{"compound": "Mg2PdPt", "space_group": "I4/mmm", "method": "r²SCAN", "bulk modulus [GPa]": 121}